Calculated properties

Q: What does SevenNet-0 (machine-learned potential) give for Y2LuScO6 in P3m1 (+1.5% biaxial strain in the (0001) plane)?
A: The strain energy per atom is 4.781 meV atom⁻¹ and the average of the two in-plane principal stresses (tension taken as positive) is 3.834 GPa.

Q: What does PET-OMat-S (machine-learned potential) give for FeCoB in Ima2 (-3% biaxial strain in the (001) plane)?
A: The strain energy per atom is 21.94 meV atom⁻¹ and the average of the two in-plane principal stresses (tension taken as positive) is -13.34 GPa.